First-principles data

[r²SCAN] Rh3La2Ge5 [Ibam]: mean Bader charge (La) = 1.55 e, mean Bader charge (Rh) = -0.79 e, mean Bader charge (Ge) = -0.15 e
[r²SCAN+rVV10] C17H14S [P-1]: mean Bader charge (C) = -0.05 e, mean Bader charge (H) = 0.04 e, mean Bader charge (S) = 0.20 e